Computed values

HSE06 gives zinc hafnium oxide (Zn₆HfO₈) (Fm3̄m, no. 225) a calculated band gap of 2.98 eV.